First-principles data

With r2SCAN meta-GGA, we obtain for Ga on Zn's site next to interstitial O in InGaZnO4 in P2/m (Ga and Zn ordered in rows, charge -1, on the O site with 2 Ga at 1.89 to 1.90 Å and 2 Zn at 1.99 to 2.34 Å, atom: Ga with 6 O at 1.82 to 2.30 Å, part of the defect) a ground-state Bader charge of Ga of 1.99 e and a Bader charge difference Δq of Ga (defective minus pristine crystal) of 0.06 e.

With r2SCAN meta-GGA, we obtain for Pb on Ga's site in beta-Ga2O3 in C2/m (charge +1, on the Ga site with 6 O at 1.94 to 2.07 Å, atom: Ga with 4 O at 1.82 to 1.86 Å, 3.4 Å from the defect) a ground-state Bader charge of Ga of 1.92 e and a Bader charge difference Δq of Ga (defective minus pristine crystal) of 0.01 e.

With r²SCAN on r²SCAN+rVV10 geometries, we obtain for a surface Ga atom (bonded to 3 N, and to C of the adsorbate; 0.2 Å above the adsorbate-free surface's top heavy atom) beside reacted SiMe3(NMe2) (split into C4H12NSi (on Ga and N) and CH3 (on Ga)) on clean GaN(10-10) (coverage 1.01 per nm²) (remark: other products may be lower) a ground-state Bader charge of Ga of 1.50 e and a Ga Bader charge (core-hole state, incl. hole charge) of 1.80 e.

With r2SCAN meta-GGA, we obtain for the oxygen–boron complex (O$_{\mathrm{As}}$–B$_{\mathrm{Ga}}$) in ZB gallium monoarsenide (charge -1) a Bader charge of one Ga atom 5.6 Å from the defect center of 0.65 e and a Bader charge of one Ga atom 6.0 Å from the defect center of 0.65 e.

Calculations on interstitial gallium in cubic gallium monophosphide (charge +1) with r2SCAN meta-GGA yield a Bader charge of one Ga atom 0.0 Å from the defect center of 0.40 e, a mean Bader charge on 4 Ga atoms at 2.6 Å from the defect centre of 0.76 e, a mean Bader charge on 6 P atoms at 2.8 Å from the defect centre of -0.81 e and a mean Bader charge on 5 Ga atoms at 4.5 Å from the defect centre of 0.80 e.

Calculations on a Ga atom (in C2H6Ga; bonded to 2 C, and to Ge of the surface) of reacted GaMe3 (split into C2H6Ga (on Ge) and CH3 (on Ge)) on bare Ge(100), with buckled dimers (p(2×2)) (coverage 0.78 per nm²) with r²SCAN on r²SCAN+rVV10 geometries (remark: other products may be lower) yield a ground-state Bader charge of Ga of 0.98 e, a Ga Bader charge (core-hole state, incl. hole charge) of 0.99 e and a number of electrons gained by the adsorbate on core-hole formation from Bader analysis, which overestimates the charge transfer of 0.66.

With r²SCAN on r²SCAN+rVV10 geometries, we obtain for a Ga atom (bonded to C, and to 3 Cu of the surface) of intact adsorbed GaMe on bare Cu(111) (coverage 1.14 per nm²) a ground-state Bader charge of Ga of 0.66 e, a Ga Bader charge (core-hole state, incl. hole charge) of 0.47 e and a number of electrons gained by the adsorbate on core-hole formation from Bader analysis, which overestimates the charge transfer of 1.14.

With r²SCAN (VASP), we obtain for Ga on Ru's site at the intrinsic stacking fault on (111) in Ru in Fm-3m a Q$_{Bader}$(Ga), site nearest the fault plane of 0.4 e, a closest gallium–ruthenium contact at the position nearest the plane of the fault of 2.681 Å, a Ga off-site displacement (site nearest the fault plane) of 0.07 Å, a net atomic charge of Ga from Bader analysis, far from the fault of 0.4 e, a smallest gallium–ruthenium separation well away from the fault of 2.719 Å and a Ga off-site displacement (far from the fault plane) of 0.00 Å.

With r²SCAN on r²SCAN+rVV10 geometries, we obtain for a Ga atom (bonded to Cl, and to O of the surface) of intact adsorbed GaCl on hydroxylated α-Al2O3(0001), with 15.3 bridging OH per nm² (coverage 0.73 per nm²) (remark: partly dissociated, with a bond stretched by over 18%) a ground-state Bader charge of Ga of 0.72 e, a Ga Bader charge (core-hole state, incl. hole charge) of 1.30 e and a number of electrons gained by the adsorbate on core-hole formation from Bader analysis, which overestimates the charge transfer of 0.27.